DFT results

[LAK on r²SCAN geometries] glassy InGaZnO4, O atom (bonded to 3 In and 1 Ga; 3.35 Å from the defect) at an O vacancy holding two H (charge +2; as one H on metal and a hydroxyl; the missing O was bonded to 3 In and 1 Ga; nearest metals In at 2.1 Å, In at 2.2 Å, Ga at 2.3 Å, In at 2.4 Å and Ga at 3.4 Å) (remark: such values missed their lab check; a learned potential made the glass): C_Q(¹⁷O) = -2.03 MHz